- Al2Zr3 (P42/mnm): DFT-r2SCAN pressure coefficient of the highest-frequency mode 5.0 cm-1/GPa, Grüneisen parameter of the highest-frequency mode 1.42, minimum mode Grüneisen parameter for frequencies at or above 50 cm-1 0.2, K 111 GPa